amorphous Se-Ge (39 at.% Ge, balance Se)
functional: r2SCAN+rVV10
remark: a learned potential made the glass
optical relative permittivity ε_opt: 8.03
ε_s: 13.5

amorphous Ta-Ge-Ba-O (cation ratio Ta:Ge:Ba = 67:24:9)
functional: r2SCAN
remark: a learned potential made the glass
low-frequency dielectric constant: 15.645

amorphous AlN, S on N's site, mean over sites
functional: r2SCAN
remark: the same calculation in HSE06 failed its lab check in oxides; a learned potential made the glass
transition level ε(+1/+2) measured from the VBM: -0.29 eV
transition level ε(0/+1) measured from the VBM: 2.28 eV
transition level ε(-1/0) measured from the VBM: 2.36 eV
transition level ε(-1/+1) measured from the VBM: 2.32 eV

amorphous Si-Ti-Ba-Te-O (cation ratio Si:Ti:Ba:Te = 26:12:6:56)
functional: r2SCAN with HSE06's shift
remark: a learned potential made the glass
calculated Tauc gap energy E_T: 3.675 eV
n(633 nm): 1.974

amorphous In-Si-Sn-O (cation ratio In:Si:Sn = 59:29:12)
functional: r2SCAN
remark: a learned potential made the glass
low-frequency dielectric constant: 11.960

amorphous Ti53Zr47
functional: r2SCAN
remark: a learned potential made the glass; some cells are partly ordered
harmonic phonon specific heat at 100 K: 0.242 J/g·K
harmonic phonon specific heat at 150 K: 0.299 J/g·K
harmonic phonon specific heat at 200 K: 0.325 J/g·K
harmonic phonon specific heat at 250 K: 0.339 J/g·K
harmonic phonon specific heat at 300 K: 0.346 J/g·K
harmonic phonon specific heat at 400 K: 0.355 J/g·K

amorphous Ti-Hf-Al-O (cation ratio Ti:Hf:Al = 37:32:31)
functional: r2SCAN+rVV10
remark: a learned potential made the glass
mean Born effective charge of aluminum: 3.10 e
mean Born effective charge of hafnium: 5.04 e
mean Born effective charge of oxygen: -2.34 e
mean Born effective charge of titanium: 4.77 e

amorphous InTe4
functional: r2SCAN+rVV10
remark: a learned potential made the glass; this method failed its lab check; its conductivities tend to be low
diffuson thermal conductivity (Allen-Feldman) at 300 K: 0.129 W/(m·K)
thermal diffusivity a (T = 300 K): 0.115 mm²/s